DFT results

low-density amorphous InGaZnO<sub>4</sub> (5.53 g/cm³), In atom (neighbours O at 2.09, 2.15, 2.21 and 2.32 Å; nearest metal Ga at 3.00 Å; 2.01 Å from the defect) with the most spin in its sphere at an O vacancy (charge +1; the missing O was bonded to 2 In and 1 Ga; nearest metals In at 2.0 Å, In at 2.2 Å, Ga at 2.8 Å, Zn at 3.8 Å and Zn at 4.0 Å) / LAK on r2SCAN geometries (remark: a learned potential made the glass; this form is never the stable one in HSE06) / s contribution to the local spin moment in the PAW sphere: 0.122 electrons / p component of the local spin magnetization in the PAW sphere: 0.082 electrons / atomic d spin population ρ<sub>d</sub> within the PAW radius: 0.003 electrons
amorphous InZnO_x (In/Zn = 1/3), Zn atom (neighbours O at 1.91, 1.97, 2.04 and 2.41 Å; H at 1.81 Å; nearest metal Zn at 2.83 Å; 1.81 Å from the defect) at an O vacancy holding two H (charge +1; as two H on metals; the missing O was bonded to 1 In and 3 Zn; nearest metals In at 1.9 Å, Zn at 2.1 Å, Zn at 2.2 Å, Zn at 2.4 Å and In at 3.3 Å) / LAK on r2SCAN geometries (remark: a learned potential made the glass; the structure isn't a minimum in HSE06; this form is never the stable one in HSE06) / s contribution to the local spin moment in the PAW sphere: -0.012 electrons / p component of the local spin magnetization in the PAW sphere: -0.002 electrons / atomic d spin population ρ<sub>d</sub> within the PAW radius: 0.064 electrons